DFT results

When orthorhombic Sc-Ag-In compound Sc2AgIn5 (space group Pbam) is calculated with r2SCAN, the imaginary part of the dielectric constant due to interband transitions at 3 eV is 13 and the imaginary part of the dielectric constant due to interband transitions at 5 eV is 7.4. We ran r2SCAN on tetragonal Sr-Au-Zn-Bi compound Sr2Au4Zn3Bi (space group P-4m2) and found that its imaginary part of the dielectric constant due to interband transitions at 3 eV is 5.0 and its imaginary part of the dielectric constant due to interband transitions at 5 eV is 5.4. When tetragonal Ba-Ga-Bi compound Ba2GaBi5 (space group I4mm) is calculated with r²SCAN+rVV10, the imaginary part of the dielectric constant due to interband transitions at 3 eV is 11 and the imaginary part of the dielectric constant due to interband transitions at 5 eV is 5.0. When Sr2Cu4AgAs3 (space group P-4m2) is calculated with r2SCAN, the imaginary part of the dielectric constant due to interband transitions at 0.5 eV is 14, the imaginary part of the dielectric constant due to interband transitions at 0.75 eV is 15, the imaginary part of the dielectric constant due to interband transitions at 1 eV is 11, the imaginary part of the dielectric constant due to interband transitions at 1.25 eV is 15, the imaginary part of the dielectric constant due to interband transitions at 1.5 eV is 15 and the imaginary part of the dielectric constant due to interband transitions at 2 eV is 18. We ran r2SCAN on orthorhombic Ba2Ga3Si (barium gallium silicide) (space group Fmmm) and found that its imaginary part of the dielectric constant due to interband transitions at 0.5 eV is 17, its imaginary part of the dielectric constant due to interband transitions at 0.75 eV is 6.9, its imaginary part of the dielectric constant due to interband transitions at 1 eV is 8.8, its imaginary part of the dielectric constant due to interband transitions at 1.25 eV is 14, its imaginary part of the dielectric constant due to interband transitions at 1.5 eV is 18 and its imaginary part of the dielectric constant due to interband transitions at 2 eV is 16. We ran r2SCAN on hexagonal Zr-Rh compound ZrRh2 (space group P63/mmc) and found that its imaginary part of the dielectric constant due to interband transitions at 0.5 eV is 40, its imaginary part of the dielectric constant due to interband transitions at 0.75 eV is 28, its imaginary part of the dielectric constant due to interband transitions at 1 eV is 22, its imaginary part of the dielectric constant due to interband transitions at 1.25 eV is 23, its imaginary part of the dielectric constant due to interband transitions at 1.5 eV is 22 and its imaginary part of the dielectric constant due to interband transitions at 2 eV is 33. We ran r2SCAN on trigonal Hf-Au-Zn compound Hf2AuZn6 (space group P-3m1) and found that its imaginary part of the dielectric constant due to interband transitions at 0.5 eV is 81, its imaginary part of the dielectric constant due to interband transitions at 0.75 eV is 62, its imaginary part of the dielectric constant due to interband transitions at 1 eV is 37, its imaginary part of the dielectric constant due to interband transitions at 1.25 eV is 32, its imaginary part of the dielectric constant due to interband transitions at 1.5 eV is 24 and its imaginary part of the dielectric constant due to interband transitions at 2 eV is 17. We ran r2SCAN on trigonal CaNi6B4 (calcium nickel boride) (space group P-3m1) and found that its imaginary part of the dielectric constant due to interband transitions at 0.5 eV is 33, its imaginary part of the dielectric constant due to interband transitions at 0.75 eV is 33, its imaginary part of the dielectric constant due to interband transitions at 1 eV is 31, its imaginary part of the dielectric constant due to interband transitions at 1.25 eV is 27, its imaginary part of the dielectric constant due to interband transitions at 1.5 eV is 21 and its imaginary part of the dielectric constant due to interband transitions at 2 eV is 13. When rhombohedral RhTi3Te6 (rhodium titanium telluride) (space group R-3) is calculated with r2SCAN, the imaginary part of the dielectric constant due to interband transitions at 3 eV is 13 and the imaginary part of the dielectric constant due to interband transitions at 5 eV is 7.6. When monoclinic Sr-Mg-Zn compound Sr2Mg2Zn (space group C2/c) is calculated with r2SCAN, the imaginary part of the dielectric constant due to interband transitions at 3 eV is 4.9 and the imaginary part of the dielectric constant due to interband transitions at 5 eV is 2.3. We ran r2SCAN on tetragonal Hf2CuSb3 (hafnium copper antimonide) (space group P-4m2) and found that its imaginary part of the dielectric constant due to interband transitions at 3 eV is 12 and its imaginary part of the dielectric constant due to interband transitions at 5 eV is 14. When T2-phase Ta5GeB2 is calculated with r2SCAN, the imaginary part of the dielectric constant due to interband transitions at 0.5 eV is 33, the imaginary part of the dielectric constant due to interband transitions at 0.75 eV is 29, the imaginary part of the dielectric constant due to interband transitions at 1 eV is 33, the imaginary part of the dielectric constant due to interband transitions at 1.25 eV is 34, the imaginary part of the dielectric constant due to interband transitions at 1.5 eV is 27 and the imaginary part of the dielectric constant due to interband transitions at 2 eV is 21. When tetragonal Ba-Mg-Au compound Ba2MgAu (space group P4/mmm) is calculated with r2SCAN, the imaginary part of the dielectric constant due to interband transitions at 3 eV is 4.7 and the imaginary part of the dielectric constant due to interband transitions at 5 eV is 2.9. We ran r²SCAN+rVV10 on tetragonal BaPd2GeSe4 (space group I-42m) and found that its imaginary part of the dielectric constant due to interband transitions at 0.5 eV is 28, its imaginary part of the dielectric constant due to interband transitions at 0.75 eV is 18, its imaginary part of the dielectric constant due to interband transitions at 1 eV is 11, its imaginary part of the dielectric constant due to interband transitions at 1.25 eV is 5.7, its imaginary part of the dielectric constant due to interband transitions at 1.5 eV is 10 and its imaginary part of the dielectric constant due to interband transitions at 2 eV is 7.2. We ran r2SCAN on monoclinic Mg-Pt-Zn compound Mg2Pt2Zn3 (space group C2/m) and found that its imaginary part of the dielectric constant due to interband transitions at 0.5 eV is 46, its imaginary part of the dielectric constant due to interband transitions at 0.75 eV is 44, its imaginary part of the dielectric constant due to interband transitions at 1 eV is 43, its imaginary part of the dielectric constant due to interband transitions at 1.25 eV is 26, its imaginary part of the dielectric constant due to interband transitions at 1.5 eV is 17 and its imaginary part of the dielectric constant due to interband transitions at 2 eV is 15. When orthorhombic MgCu2Ge (magnesium copper germanide) (space group Cmcm) is calculated with r2SCAN, the imaginary part of the dielectric constant due to interband transitions at 3 eV is 11 and the imaginary part of the dielectric constant due to interband transitions at 5 eV is 6.2.